{"formula": "Ru2Ni", "sg": "Cmcm", "case": "(001) surface, 10.5 Å film", "xc": "GGA-PBEsol", "N(E) within ~0.2 eV of EF [states/eV per atom]": 1.214}
{"formula": "rhombohedral ordered Mg0.5Zn0.5Ga2O4", "sg": "R3m, No. 160", "case": "neutral vacancy on the oxygen sublattice (V_O) (next to 4 Ga), 28-atom cell, chemical potentials of the pure elements", "xc": "MACE-MPA-0 (machine-learned potential)", "formation enthalpy [eV]": 5.40}
{"formula": "rhombohedral YScAl2N4", "sg": "R3m, No. 160", "case": "strontium substitutional on yttrium (Sr_Y), sublattice concentration 1/4", "xc": "GGA-PBEsol", "energy of substitution [eV]": 3.86}
{"formula": "rhombohedral K3RbCdP2", "sg": "R3m, No. 160", "xc": "r²SCAN", "compression modulus [GPa]": 17}
{"formula": "tetragonal CaLaPd5P2", "sg": "P4/mmm, No. 123", "case": "zirconium substitutional on lanthanum (Zr_La), sublattice concentration 1/4", "xc": "HISS", "N(E) within ~0.4 eV of EF [states/eV per atom]": 0.174}
{"formula": "L12 NbIr3", "case": "zinc substitutional on iridium (Zn_Ir), sublattice concentration 1/24", "xc": "HSE", "remark": "doubtful: it includes the strain energy of another functional's geometry", "energy of substitution [eV]": 1.27}
{"formula": "hexagonal Hf5Sn4", "sg": "P63/mcm, No. 193", "case": "antimony substitutional on tin (Sb_Sn) (8-fold site), sublattice concentration 1/16", "xc": "HSE", "remark": "doubtful: it includes the strain energy of another functional's geometry", "energy of substitution [eV]": -0.50}
{"formula": "BeCu2I4", "sg": "I-42m", "xc": "GGA-PBEsol", "calculated VBM–CBM gap [eV]": 2.28}
{"formula": "trigonal HfTiN(11-20)", "sg": "P3m1, No. 156", "case": "9.3 Å thick film", "xc": "r²SCAN+SOC", "electron work function [eV]": 3.18}
{"formula": "Mg3Ru", "sg": "I4/mmm", "case": "(100) surface, 10.2 Å film", "xc": "HSE", "calculated VBM–CBM gap [eV]": 0.00}
{"formula": "monoclinic IrRhCo10Ni2", "sg": "Pm, No. 6", "xc": "r²SCAN", "remark": "doubtful: it includes the strain energy of another functional's geometry", "formation energy from the elements [eV/atom]": 0.05}
{"formula": "cubic Fr2LiInCl6", "sg": "Fm-3m, No. 225", "case": "neutral vacancy on the francium sublattice (V_Fr), supercell of 30 atoms", "xc": "HSE", "remark": "doubtful", "total magnetization of the cell [μB]": 1}
{"formula": "KLiS", "case": "(100)-oriented film, thickness ≈ 13 Å, Na substituted for the outermost K", "xc": "HISS+SOC", "calculated VBM–CBM gap [eV]": 4.01}
{"formula": "monoclinic FeCo2(001)", "sg": "C2/m, No. 12", "case": "7.9 Å thick film", "xc": "SOGGA", "electron work function [eV]": 4.31}
{"formula": "monoclinic ordered Ga0.625Al0.375P0.75As0.25", "sg": "Cm, No. 8", "case": "zinc substitutional on aluminum (Zn_Al) (next to 3 As and 1 P), sublattice concentration 1/6", "xc": "HSE", "remark": "doubtful: it includes the strain energy of another functional's geometry", "energy of substitution [eV]": 1.58}
{"formula": "PdBiTe", "sg": "P213", "case": "(001) surface, 6.6 Å film", "xc": "HSE", "remark": "doubtful: this k-mesh is coarse for a metal", "electron affinity (EA) [eV]": 4.20}